Computed values

PBE gives K2MgO2 (space group Immm) a Voigt–Reuss–Hill shear modulus of 14.95 GPa, a VRH Young's modulus of 39.97 GPa, a ν_VRH of 0.337, a polycrystalline P-wave velocity of 5.062 km s⁻¹ and a polycrystalline shear wave velocity of 2.513 km s⁻¹. PET-OMAD-S (machine-learned potential) predicts that Ga3P2As (space group I-4m2) (on the lattice of In3P2As) has a Voigt–Reuss–Hill shear modulus of 32.80 GPa, a VRH Young's modulus of 67.17 GPa, an elastic stiffness c11 of 68.78 GPa, an elastic stiffness c12 of -2.62 GPa, an elastic stiffness c13 of 4.68 GPa and an elastic stiffness c33 of 60.62 GPa. SevenNet-0 (machine-learned potential) predicts that Nb2SnO6 (space group P-3m1) has a Voigt–Reuss–Hill shear modulus of 61.50 GPa, a VRH Young's modulus of 161.5 GPa, an elastic stiffness c11 of 240.5 GPa, an elastic stiffness c12 of 129.7 GPa, an elastic stiffness c13 of 88.80 GPa and an elastic stiffness c33 of 209.9 GPa. PBEsol gives InGaAsP (space group Pmm2) a Voigt–Reuss–Hill shear modulus of 36.45 GPa and a VRH Young's modulus of 92.66 GPa. PET-OMat-S (machine-learned potential) predicts that RbKHo2S4 (space group C2/m) has a Voigt–Reuss–Hill shear modulus of 27.50 GPa and a VRH Young's modulus of 68.15 GPa. PBE gives HfZr2O6 (space group Immm) a Voigt–Reuss–Hill shear modulus of 105.9 GPa, a VRH Young's modulus of 276.9 GPa, a ν_VRH of 0.307, a polycrystalline P-wave velocity of 7.086 km s⁻¹ and a polycrystalline shear wave velocity of 3.737 km s⁻¹. MACE-MPA-0 (machine-learned potential) predicts that MgZn4O5 (space group R3m) has a Voigt–Reuss–Hill shear modulus of 43.23 GPa, a VRH Young's modulus of 116.5 GPa, an elastic stiffness c11 of 202.6 GPa, an elastic stiffness c12 of 97.63 GPa, an elastic stiffness c13 of 81.87 GPa and an elastic stiffness c33 of 214.8 GPa. LDA predicts that AlGa2Sb3 (space group P3m1) has a Voigt–Reuss–Hill shear modulus of 33.71 GPa, a VRH Young's modulus of 84.31 GPa, an elastic stiffness c11 of 107.0 GPa, an elastic stiffness c12 of 34.16 GPa and an elastic stiffness c13 of 27.96 GPa. SevenNet-0+D3(BJ) (machine-learned potential) predicts that H2CdO2 (space group P-3m1) has a Voigt–Reuss–Hill shear modulus of 19.26 GPa, a VRH Young's modulus of 51.02 GPa, an elastic stiffness c11 of 98.00 GPa, an elastic stiffness c12 of 53.32 GPa, an elastic stiffness c13 of 24.10 GPa and an elastic stiffness c33 of 61.23 GPa. SevenNet-l3i5 (machine-learned potential) gives MgZnO2 (space group Pmc21) (on the lattice of CdZnO2) a Voigt–Reuss–Hill shear modulus of 45.00 GPa, a VRH Young's modulus of 105.5 GPa, a ν_VRH of 0.172, a polycrystalline P-wave velocity of 5.730 km s⁻¹, a polycrystalline shear wave velocity of 3.606 km s⁻¹ and an elastic Debye temperature θ_D of 483.6 K. PET-OMAD-S (machine-learned potential) gives Al4PAs3 (space group R3m) a Voigt–Reuss–Hill shear modulus of 37.40 GPa, a VRH Young's modulus of 95.43 GPa, an elastic stiffness c11 of 128.5 GPa, an elastic stiffness c12 of 46.31 GPa, an elastic stiffness c13 of 37.94 GPa and an elastic stiffness c33 of 137.2 GPa. PET-OMAD-S (machine-learned potential) gives Sn2Ge5Te7 (space group C2/m) a Voigt–Reuss–Hill shear modulus of 27.74 GPa and a VRH Young's modulus of 69.48 GPa. rigid-ion Morse (force field) gives Mg2Zn5O7 (space group R3m) a Voigt–Reuss–Hill shear modulus of 35.50 GPa, a VRH Young's modulus of 98.30 GPa, an elastic stiffness c11 of 212.4 GPa, an elastic stiffness c12 of 115.7 GPa, an elastic stiffness c13 of 98.14 GPa and an elastic stiffness c33 of 229.5 GPa. PBEsol gives Li3NbO8 (space group I-42m) a Voigt–Reuss–Hill shear modulus of 29.52 GPa, a VRH Young's modulus of 75.30 GPa, an elastic stiffness c11 of 149.3 GPa, an elastic stiffness c12 of 34.16 GPa and an elastic stiffness c13 of 24.84 GPa. PET-MAD-S 1.6 (machine-learned potential) gives TaSi4C5 (space group P3m1) a Voigt–Reuss–Hill shear modulus of 142.9 GPa, a VRH Young's modulus of 348.6 GPa, an elastic stiffness c11 of 428.9 GPa, an elastic stiffness c12 of 94.13 GPa, an elastic stiffness c13 of 84.26 GPa and an elastic stiffness c33 of 484.9 GPa. GFN1-xTB (tight binding) predicts that GaAlP2 (space group P3m1) has a Voigt–Reuss–Hill shear modulus of 38.07 GPa, a VRH Young's modulus of 96.45 GPa, an elastic stiffness c11 of 124.4 GPa, an elastic stiffness c12 of 47.39 GPa, an elastic stiffness c13 of 32.82 GPa and an elastic stiffness c33 of 145.5 GPa.